{"formula": "Cl2OPd2", "sg": "#141", "case": "O-site N (N_O), 25% N substitution", "xc": "DFT (LDA)", "remark": "doubtful", "net spin magnetic moment per cell [Bohr magnetons]": 0.000, "maximum site-projected spin moment [Bohr magnetons]": 0.000}
{"formula": "ordered SnGe1.5Si0.5N4", "sg": "#160", "case": "neutral Sn vacancy (V_Sn) (4-fold site), supercell size: 28 atoms", "xc": "AM05", "remark": "doubtful: the moment doesn't fit the electron count, so bands are partly filled on this k-mesh", "net spin magnetic moment per cell [Bohr magnetons]": 1.251, "maximum site-projected spin moment [Bohr magnetons]": 0.493}
{"formula": "ordered Ga0.25Al0.75As", "sg": "#121", "case": "neutral As vacancy (V_As), supercell size: 32 atoms", "xc": "DFT-PBEsol", "remark": "doubtful", "net spin magnetic moment per cell [Bohr magnetons]": 0.371, "maximum site-projected spin moment [Bohr magnetons]": 0.042}
{"formula": "hexagonal La2O3", "sg": "#164", "case": "O-site Si (Si_O) (6-fold site), 5.56% Si substitution", "xc": "optB88-vdW", "net spin magnetic moment per cell [Bohr magnetons]": 2, "maximum site-projected spin moment [Bohr magnetons]": 1.227}
{"formula": "Ru2NiCu", "sg": "P4/mmm", "case": "Mn substituting for Cu, 1 in 9", "xc": "DFT-PBEsol", "remark": "doubtful", "net spin magnetic moment per cell [Bohr magnetons]": 0.839}
{"formula": "zinc-blende CdTe", "sg": "F-43m", "case": "Si substituting for Te, 12.5% Si", "xc": "DFT-PBEsol", "remark": "doubtful", "net spin magnetic moment per cell [Bohr magnetons]": 0.295, "maximum site-projected spin moment [Bohr magnetons]": 0.044}
{"formula": "B-O5Ta2", "case": "Ta-site Ir (Ir_Ta), 12.5% Ir substitution", "xc": "r2SCAN+D3(BJ)", "net spin magnetic moment per cell [Bohr magnetons]": 2, "maximum site-projected spin moment [Bohr magnetons]": 0.892}
{"formula": "Br2Cl2Cs2Pt", "sg": "#25", "case": "neutral Br vacancy (V_Br), supercell size: 28 atoms", "xc": "r2SCAN+D3(BJ)-ATM", "net spin magnetic moment per cell [Bohr magnetons]": 1, "maximum site-projected spin moment [Bohr magnetons]": 0.549}
{"formula": "ordered In0.4Al0.6P0.2Sb0.8", "sg": "#44", "case": "neutral Al vacancy (V_Al) (site 2 of 3), supercell size: 50 atoms", "xc": "DFT-HSE06", "remark": "doubtful", "net spin magnetic moment per cell [Bohr magnetons]": 1}
{"formula": "AgCNO", "sg": "#11", "case": "Ag-site Pt (Pt_Ag), 1 of 8 replaced", "xc": "vdW-DF-cx", "net spin magnetic moment per cell [Bohr magnetons]": 0.996, "maximum site-projected spin moment [Bohr magnetons]": 0.382}
{"formula": "delafossite AlCuO2", "sg": "#166", "case": "Cu-site Ta (Ta_Cu), 11.1% Ta substitution", "xc": "r2SCAN+D3(BJ)-ATM", "net spin magnetic moment per cell [Bohr magnetons]": 2, "maximum site-projected spin moment [Bohr magnetons]": 0.578}
{"formula": "BGaIn2P4", "sg": "#6", "case": "neutral Li at an interstitial site (Li_i), supercell size: 32 atoms", "xc": "RS-DDH", "remark": "doubtful", "net spin magnetic moment per cell [Bohr magnetons]": 1}
{"formula": "Co4MnY", "sg": "#216", "case": "neutral Co-on-Y antisite (Co_Y), supercell size: 24 atoms", "xc": "DFT-HSE06", "remark": "doubtful", "net spin magnetic moment per cell [Bohr magnetons]": 43.5}
{"formula": "perovskite CaH3Rb", "case": "Ca-site Y (Y_Ca), 12.5% Y substitution", "xc": "AM05", "remark": "doubtful", "net spin magnetic moment per cell [Bohr magnetons]": 0.324, "maximum site-projected spin moment [Bohr magnetons]": 0.104}
{"formula": "FeLa2LiO6", "sg": "#148", "case": "Li-site Au (Au_Li), 1 of 4 replaced", "xc": "r2SCAN+rVV10", "remark": "not the ground state", "net spin magnetic moment per cell [Bohr magnetons]": 14, "maximum site-projected spin moment [Bohr magnetons]": 3.116}
{"formula": "MgTe", "sg": "#160", "case": "Te-site P (P_Te) (site 3 of 3), 1 of 12 replaced", "xc": "DFT (LDA)", "remark": "doubtful", "net spin magnetic moment per cell [Bohr magnetons]": 0.458, "maximum site-projected spin moment [Bohr magnetons]": 0.082}
{"formula": "Pt3SSe7V", "sg": "#6", "case": "neutral S-on-Pt antisite (S_Pt) (site 2 of 3), supercell size: 24 atoms", "xc": "HISS", "net spin magnetic moment per cell [Bohr magnetons]": 2.964, "maximum site-projected spin moment [Bohr magnetons]": 1.774}
{"formula": "Bi2Ca2Se5", "sg": "#164", "case": "Bi-site Mg (Mg_Bi), 1 of 8 replaced", "xc": "r2SCAN+D3(BJ)-ATM", "remark": "doubtful", "net spin magnetic moment per cell [Bohr magnetons]": 0.000, "maximum site-projected spin moment [Bohr magnetons]": 0.000}
{"formula": "BaO6Sc2Sr2", "sg": "#139", "case": "Sr-site Bi (Bi_Sr), 1 of 6 replaced", "xc": "DFT-r2SCAN", "remark": "doubtful", "net spin magnetic moment per cell [Bohr magnetons]": 0.125, "maximum site-projected spin moment [Bohr magnetons]": 0.004}
{"formula": "NaSrLaBr6", "sg": "P3", "case": "neutral H interstitial, 27-atom cell", "xc": "r2SCAN+D3(BJ)", "net spin magnetic moment per cell [Bohr magnetons]": 1, "maximum site-projected spin moment [Bohr magnetons]": 0.583}
{"formula": "HLaO", "sg": "#166", "case": "neutral Li at an interstitial site (Li_i), supercell size: 24 atoms", "xc": "DFT-r2SCAN", "net spin magnetic moment per cell [Bohr magnetons]": 1, "maximum site-projected spin moment [Bohr magnetons]": 0.035}
{"formula": "B2CrIr5Sc2", "sg": "#127", "case": "Cr-site vanadium, 1 of 4 replaced", "xc": "DFT-r2SCAN", "remark": "doubtful", "net spin magnetic moment per cell [Bohr magnetons]": 10.28}
{"formula": "MnO6PbTe", "sg": "#149", "case": "O-site F (F_O), 2.78% F substitution", "xc": "DFT-r2SCAN", "remark": "not the ground state", "net spin magnetic moment per cell [Bohr magnetons]": 19, "maximum site-projected spin moment [Bohr magnetons]": 3.408}
{"formula": "LiTiP2O7", "sg": "P21", "case": "neutral O vacancy (site 6 of 7), 44-atom cell", "xc": "DFT-PBEsol", "net spin magnetic moment per cell [Bohr magnetons]": 4, "maximum site-projected spin moment [Bohr magnetons]": 0.744}